Relaxed structures from a DFT study of SiH2I adsorbed on Ni-terminated δ-Ni2Si(100) (axes b < a < c) precovered with 5.7 Cl per nm²

They can include metastable forms and reference structures, such as a clean host or a free molecule. Learned potentials proposed many of the starting structures, and made any amorphous part.

A slab (Cl6H2INi48Si25), relaxed in rev-vdW-DF2 with the first 32 atoms held:
82
Lattice="10.2355 0 0 -0.551 10.2207 0 0 0 22.5" pbc="T T F"
Ni 0.311 1.679 6
Ni 7.85 4.234 6
Ni 5.154 6.789 6
Ni 2.457 9.344 6
Ni 4.737 0.949 6.646
Ni 2.041 3.504 6.646
Ni 9.58 6.059 6.646
Ni 6.883 8.614 6.646
Si 9.008 0.055 6.872
Si 6.311 2.61 6.872
Si 3.615 5.165 6.872
Si 0.918 7.72 6.872
Si 2.542 1.332 7.232
Si -0.155 3.887 7.232
Si 7.384 6.443 7.232
Si 4.687 8.998 7.232
Ni 8.507 2.226 7.459
Ni 5.81 4.782 7.459
Ni 3.114 7.337 7.459
Ni 0.417 9.892 7.459
Ni 6.777 0.401 8.104
Ni 4.081 2.956 8.104
Ni 1.384 5.511 8.104
Ni 8.923 8.067 8.104
Ni 0.762 2.154 8.508
Ni 8.3 4.709 8.508
Ni 5.604 7.264 8.508
Ni 2.907 9.819 8.508
Ni 9.268 0.329 9.154
Ni 6.571 2.884 9.154
Ni 3.874 5.439 9.154
Ni 1.178 7.994 9.154
Si 4.987 1.21 9.3
Si 2.286 3.77 9.32
Si 9.832 6.318 9.32
Si 7.13 8.878 9.299
Si 3.364 7.602 9.75
Si 8.752 2.486 9.77
Si 6.049 5.035 9.776
Si 0.657 10.144 9.776
Ni 2.785 1.592 9.903
Ni 7.63 6.699 9.903
Ni 4.931 9.255 9.925
Ni 0.083 4.138 9.952
Ni 7.2 0.847 10.534
Ni 4.507 3.41 10.568
Ni 1.803 5.954 10.551
Ni 9.353 8.517 10.568
Ni 0.387 1.715 11.02
Ni 7.883 4.312 11.02
Ni 5.202 6.796 11.066
Ni 2.461 9.394 11.066
Ni 4.685 0.936 11.537
Ni 6.873 8.562 11.537
Ni 2.042 3.479 11.58
Ni 9.555 6.059 11.581
Si 8.949 0.01 11.933
Si 6.27 2.549 11.933
Si 3.578 5.132 11.984
Si 0.887 7.681 11.985
Ni 8.482 2.2 12.203
Si 2.497 1.31 12.277
Si -0.089 3.956 12.346
Si 7.364 6.396 12.277
Ni 3.103 7.326 12.255
Si 4.657 8.966 12.281
Ni 5.79 4.734 12.375
Ni 0.37 9.869 12.376
Ni 6.77 0.393 12.877
Ni 4.116 2.979 13.033
Ni 1.463 5.594 13.007
Ni 8.944 8.103 13.034
Cl 9.251 3.011 14.178
Cl 2.894 1.683 14.448
Cl 7.715 6.813 14.448
Cl 5.465 4.103 14.526
Si 2.878 7.088 14.485
Cl -0.243 9.51 14.527
Cl 5.211 9.551 14.511
H 4.138 6.623 15.128
H 2.343 8.32 15.128
I 1.245 5.36 15.517

A slab (Cl6H2INi48Si25), relaxed in rev-vdW-DF2 with the first 32 atoms held:
82
Lattice="10.2355 0 0 -0.551 10.2207 0 0 0 22.5" pbc="T T F"
Ni 0.311 1.679 6
Ni 7.85 4.234 6
Ni 5.154 6.789 6
Ni 2.457 9.344 6
Ni 4.737 0.949 6.646
Ni 2.041 3.504 6.646
Ni 9.58 6.059 6.646
Ni 6.883 8.614 6.646
Si 9.008 0.055 6.872
Si 6.311 2.61 6.872
Si 3.615 5.165 6.872
Si 0.918 7.72 6.872
Si 2.542 1.332 7.232
Si -0.155 3.887 7.232
Si 7.384 6.443 7.232
Si 4.687 8.998 7.232
Ni 8.507 2.226 7.459
Ni 5.81 4.782 7.459
Ni 3.114 7.337 7.459
Ni 0.417 9.892 7.459
Ni 6.777 0.401 8.104
Ni 4.081 2.956 8.104
Ni 1.384 5.511 8.104
Ni 8.923 8.067 8.104
Ni 0.762 2.154 8.508
Ni 8.3 4.709 8.508
Ni 5.604 7.264 8.508
Ni 2.907 9.819 8.508
Ni 9.268 0.329 9.154
Ni 6.571 2.884 9.154
Ni 3.874 5.439 9.154
Ni 1.178 7.994 9.154
Si 4.986 1.209 9.287
Si 2.296 3.765 9.293
Si 9.827 6.328 9.293
Si 7.13 8.877 9.288
Si 8.757 2.49 9.765
Si 6.051 5.045 9.775
Si 3.36 7.597 9.753
Si 0.667 10.147 9.775
Ni 2.792 1.586 9.908
Ni 0.091 4.147 9.879
Ni 7.624 6.706 9.908
Ni 4.931 9.255 9.919
Ni 1.789 5.939 10.536
Ni 7.215 0.864 10.558
Ni 4.508 3.415 10.561
Ni 9.357 8.518 10.56
Ni 0.331 1.7 11.052
Ni 7.869 4.255 11.052
Ni 5.192 6.815 11.085
Ni 2.481 9.384 11.084
Ni 4.744 0.925 11.533
Ni 2.046 3.453 11.534
Ni 9.528 6.061 11.534
Ni 6.859 8.619 11.533
Si 8.974 0.043 11.899
Si 6.301 2.576 11.899
Si 3.557 5.114 11.977
Si 0.871 7.661 11.976
Si -0.143 3.9 12.178
Si 2.524 1.282 12.261
Si 7.335 6.422 12.261
Ni 3.073 7.294 12.272
Si 4.652 8.961 12.292
Ni 8.524 2.245 12.443
Ni 5.776 4.742 12.377
Ni 0.379 9.857 12.375
Ni 6.837 0.464 13.016
Ni 4.123 2.956 13.011
Ni 1.391 5.519 12.965
Ni 8.921 8.11 13.01
Cl 2.914 1.651 14.43
Cl 7.688 6.828 14.431
Cl 8.036 1.736 14.545
Cl 5.383 4.142 14.52
Si 2.671 6.877 14.489
Cl -0.205 9.44 14.518
Cl 5.082 9.412 14.462
H 3.891 6.378 15.179
H 2.104 8.071 15.173
I 0.964 5.076 15.405

A slab (Cl6H2INi48Si25), relaxed in rev-vdW-DF2 with the first 32 atoms held:
82
Lattice="10.2355 0 0 -0.551 10.2207 0 0 0 22.5" pbc="T T F"
Ni 0.311 1.679 6
Ni 7.85 4.234 6
Ni 5.154 6.789 6
Ni 2.457 9.344 6
Ni 4.737 0.949 6.646
Ni 2.041 3.504 6.646
Ni 9.58 6.059 6.646
Ni 6.883 8.614 6.646
Si 9.008 0.055 6.872
Si 6.311 2.61 6.872
Si 3.615 5.165 6.872
Si 0.918 7.72 6.872
Si 2.542 1.332 7.232
Si -0.155 3.887 7.232
Si 7.384 6.443 7.232
Si 4.687 8.998 7.232
Ni 8.507 2.226 7.459
Ni 5.81 4.782 7.459
Ni 3.114 7.337 7.459
Ni 0.417 9.892 7.459
Ni 6.777 0.401 8.104
Ni 4.081 2.956 8.104
Ni 1.384 5.511 8.104
Ni 8.923 8.067 8.104
Ni 0.762 2.154 8.508
Ni 8.3 4.709 8.508
Ni 5.604 7.264 8.508
Ni 2.907 9.819 8.508
Ni 9.268 0.329 9.154
Ni 6.571 2.884 9.154
Ni 3.874 5.439 9.154
Ni 1.178 7.994 9.154
Si 4.986 1.216 9.288
Si 2.294 3.769 9.297
Si 9.831 6.321 9.284
Si 7.131 8.874 9.27
Si 8.76 2.498 9.729
Si 6.056 5.021 9.785
Si 3.357 7.604 9.772
Si 0.656 10.153 9.771
Ni 2.781 1.587 9.908
Ni 0.094 4.148 9.906
Ni 7.625 6.684 9.885
Ni 4.937 9.266 9.901
Ni 9.347 8.498 10.541
Ni 7.212 0.894 10.562
Ni 4.519 3.382 10.564
Ni 1.8 5.979 10.56
Ni 0.307 1.72 11.073
Ni 7.88 4.207 11.107
Ni 5.164 6.797 11.062
Ni 2.461 9.375 11.088
Ni 4.721 0.927 11.528
Ni 2.013 3.478 11.541
Ni 9.555 6.044 11.525
Ni 6.851 8.553 11.496
Si 8.944 0.001 11.838
Si 3.569 5.117 11.897
Si 6.279 2.535 12.026
Si 0.86 7.693 11.952
Si 7.334 6.371 12.221
Si 4.635 8.938 12.226
Si 2.505 1.292 12.26
Si -0.184 3.882 12.252
Ni 5.76 4.729 12.368
Ni 3.078 7.296 12.38
Ni 0.346 9.866 12.351
Ni 8.496 2.179 12.511
Ni 6.806 0.352 12.95
Ni 4.086 2.982 13.015
Ni 1.419 5.552 13.008
Ni 8.911 8.072 12.976
H 9.048 2.371 14.042
Cl 7.73 6.767 14.396
Cl 5.035 9.401 14.44
Si 8.241 1.059 14.495
Cl 2.912 1.698 14.452
Cl 5.332 4.194 14.534
Cl 0.234 4.364 14.478
Cl 2.559 6.885 14.534
I -0.478 9.739 14.919
H 7.822 1.356 15.899

A slab (Cl6H2INi48Si25), relaxed in rev-vdW-DF2 with the first 32 atoms held:
82
Lattice="10.2355 0 0 -0.551 10.2207 0 0 0 22.5" pbc="T T F"
Ni 0.311 1.679 6
Ni 7.85 4.234 6
Ni 5.154 6.789 6
Ni 2.457 9.344 6
Ni 4.737 0.949 6.646
Ni 2.041 3.504 6.646
Ni 9.58 6.059 6.646
Ni 6.883 8.614 6.646
Si 9.008 0.055 6.872
Si 6.311 2.61 6.872
Si 3.615 5.165 6.872
Si 0.918 7.72 6.872
Si 2.542 1.332 7.232
Si -0.155 3.887 7.232
Si 7.384 6.443 7.232
Si 4.687 8.998 7.232
Ni 8.507 2.226 7.459
Ni 5.81 4.782 7.459
Ni 3.114 7.337 7.459
Ni 0.417 9.892 7.459
Ni 6.777 0.401 8.104
Ni 4.081 2.956 8.104
Ni 1.384 5.511 8.104
Ni 8.923 8.067 8.104
Ni 0.762 2.154 8.508
Ni 8.3 4.709 8.508
Ni 5.604 7.264 8.508
Ni 2.907 9.819 8.508
Ni 9.268 0.329 9.154
Ni 6.571 2.884 9.154
Ni 3.874 5.439 9.154
Ni 1.178 7.994 9.154
Si 4.985 1.209 9.289
Si 2.29 3.77 9.289
Si 9.826 6.324 9.299
Si 7.132 8.872 9.297
Si 6.059 5.048 9.749
Si 8.762 2.482 9.768
Si 3.359 7.593 9.778
Si 0.658 10.152 9.774
Ni 2.786 1.597 9.887
Ni 0.097 4.15 9.906
Ni 7.626 6.699 9.928
Ni 4.93 9.251 9.9
Ni 7.208 0.832 10.539
Ni 4.496 3.419 10.558
Ni 1.833 5.948 10.561
Ni 9.331 8.525 10.559
Ni 7.917 4.272 11.023
Ni 0.358 1.718 11.075
Ni 5.183 6.822 11.077
Ni 2.484 9.382 11.06
Ni 4.697 0.941 11.537
Ni 2.06 3.502 11.54
Ni 9.558 6.045 11.549
Ni 6.863 8.609 11.551
Si 6.28 2.568 11.819
Si 0.885 7.682 11.884
Si 8.959 0.026 11.953
Si 3.604 5.135 12.001
Si 2.484 1.285 12.214
Si 4.651 8.985 12.247
Ni 8.489 2.207 12.321
Si -0.149 3.869 12.263
Ni 5.822 4.74 12.292
Si 7.346 6.428 12.301
Ni 3.083 7.328 12.365
Ni 0.375 9.84 12.355
Ni 6.778 0.472 12.983
Ni 1.424 5.575 13.01
Ni 8.952 8.09 13.017
Ni 4.103 2.988 13.068
Cl 2.64 1.763 14.379
Si 5.917 4.04 14.37
Cl 5.056 9.399 14.425
Cl 0.232 4.349 14.457
Cl 2.711 6.77 14.525
Cl 7.757 6.88 14.498
Cl -0.134 9.397 14.522
H 4.791 2.987 14.631
I 7.747 2.186 14.863
H 5.936 4.789 15.663

A slab (Cl6H2INi48Si25), relaxed in rev-vdW-DF2 with the first 32 atoms held:
82
Lattice="10.2355 0 0 -0.551 10.2207 0 0 0 22.5" pbc="T T F"
Ni 0.311 1.679 6
Ni 7.85 4.234 6
Ni 5.154 6.789 6
Ni 2.457 9.344 6
Ni 4.737 0.949 6.646
Ni 2.041 3.504 6.646
Ni 9.58 6.059 6.646
Ni 6.883 8.614 6.646
Si 9.008 0.055 6.872
Si 6.311 2.61 6.872
Si 3.615 5.165 6.872
Si 0.918 7.72 6.872
Si 2.542 1.332 7.232
Si -0.155 3.887 7.232
Si 7.384 6.443 7.232
Si 4.687 8.998 7.232
Ni 8.507 2.226 7.459
Ni 5.81 4.782 7.459
Ni 3.114 7.337 7.459
Ni 0.417 9.892 7.459
Ni 6.777 0.401 8.104
Ni 4.081 2.956 8.104
Ni 1.384 5.511 8.104
Ni 8.923 8.067 8.104
Ni 0.762 2.154 8.508
Ni 8.3 4.709 8.508
Ni 5.604 7.264 8.508
Ni 2.907 9.819 8.508
Ni 9.268 0.329 9.154
Ni 6.571 2.884 9.154
Ni 3.874 5.439 9.154
Ni 1.178 7.994 9.154
Si 4.984 1.21 9.288
Si 2.288 3.772 9.291
Si 9.835 6.317 9.29
Si 7.126 8.871 9.261
Si 0.684 10.165 9.719
Si 8.745 2.473 9.787
Si 6.064 5.041 9.761
Si 3.339 7.604 9.795
Ni 2.785 1.598 9.903
Ni 0.087 4.135 9.908
Ni 7.645 6.705 9.904
Ni 4.921 9.254 9.894
Ni 9.422 8.509 10.548
Ni 7.158 0.838 10.595
Ni 4.502 3.409 10.552
Ni 1.784 5.984 10.56
Ni 5.171 6.796 11.049
Ni 0.383 1.707 11.071
Ni 7.881 4.278 11.063
Ni 2.416 9.398 11.118
Ni 4.74 0.921 11.531
Ni 2.038 3.488 11.536
Ni 9.59 6.03 11.531
Ni 6.839 8.57 11.489
Si 9.06 0.045 11.688
Si 6.279 2.588 11.872
Si 3.582 5.134 11.887
Si 0.846 7.707 12.066
Si 7.341 6.371 12.233
Si 4.662 8.941 12.225
Si 2.549 1.299 12.27
Ni 8.456 2.197 12.315
Si -0.161 3.846 12.267
Ni 3.076 7.307 12.339
Ni 5.771 4.747 12.392
Ni 0.369 9.899 12.566
Ni 8.87 8.058 12.895
Ni 4.138 2.975 13.009
Ni 1.471 5.524 13.012
Ni 7.035 10.147 13.353
H 0.7 0.38 14.035
Cl 0.348 4.234 14.446
Cl 7.937 6.663 14.431
Cl 5.145 9.271 14.358
Si 9.066 9.73 14.383
Cl 3.067 1.644 14.47
Cl 5.282 4.292 14.536
Cl 2.565 6.895 14.515
I 8.185 1.805 14.935
H 9.261 9.336 15.812
